[r2SCAN with half a core hole] amorphous gallium zinc oxide with an atomic Ga:Zn ratio of 5:1, O atom (neighbours Ga at 1.91 Å (which has 4 O), Ga at 1.92 Å (4 O), Ga at 1.95 Å (5 O); 1.63 Å from the defect) at an O vacancy (charge +2; the missing O was bonded to 2 Ga and 1 Zn; nearest metals Ga at 1.8 Å, Zn at 2.4 Å, Ga at 2.5 Å, Ga at 3.2 Å and Ga at 3.5 Å), broadened by 1 eV, energy scale aligned to the experimental peak of ZnO (remark: not checked against measurements; a learned potential made the glass): absolute height of the 1st of 3 peaks in the oxygen K-edge absorption spectrum = 1.31 Mb, O K-edge XAS intensity at the top of peak 2 of 3 (as a cross section) = 0.99 Mb, absolute height of the 3rd of 3 oxygen K-edge absorption peaks = 0.84 Mb
[r2SCAN with a full core hole] amorphous indium zinc oxide with an atomic In:Zn ratio of 1:2, O atom (neighbours Zn at 1.94 Å (which has 4 O), Zn at 1.97 Å (4 O), Zn at 2.00 Å (4 O), In at 2.24 Å (6 O)), quenched structure 5, no defects, broadening of 1 eV, energy axis shifted so the ZnO peak matches experiment (remark: not checked against measurements; a learned potential made the glass): absolute height of the 1st of 2 peaks in the oxygen K-edge absorption spectrum = 1.05 Mb, O K-edge XAS intensity at the top of peak 2 of 2 (as a cross section) = 0.47 Mb
[r2SCAN with half a core hole] amorphous indium gallium oxide with an atomic In:Ga ratio of 3:1, O atom (neighbours In at 2.07 Å (which has 4 O), Ga at 2.11 Å (6 O), In at 2.17 Å (6 O), In at 2.21 Å (5 O)), quenched structure 7, no defects, broadening of 1 eV, energy axis shifted so the ZnO peak matches experiment (remark: not checked against measurements; a learned potential made the glass): absolute height of the 1st of 3 peaks in the oxygen K-edge absorption spectrum = 0.96 Mb, O K-edge XAS intensity at the top of peak 2 of 3 (as a cross section) = 1.12 Mb, absolute height of the 3rd of 3 oxygen K-edge absorption peaks = 0.91 Mb
[r2SCAN with a full core hole] amorphous indium zinc oxide with an atomic In:Zn ratio of 2:1, O atom (neighbours Zn at 2.01 Å (which has 4 O), In at 2.11 Å (5 O), In at 2.20 Å (5 O), In at 2.32 Å (4 O); 3.29 Å from the defect) at an O vacancy (charge 0; the missing O was bonded to 3 In; nearest metals In at 1.4 Å, In at 2.1 Å, In at 2.4 Å, In at 3.3 Å and In at 3.3 Å), broadened by 1 eV, energy scale aligned to the experimental peak of ZnO (remark: not checked against measurements; a learned potential made the glass): absolute height of the 1st of 2 peaks in the oxygen K-edge absorption spectrum = 0.87 Mb, O K-edge XAS intensity at the top of peak 2 of 2 (as a cross section) = 1.06 Mb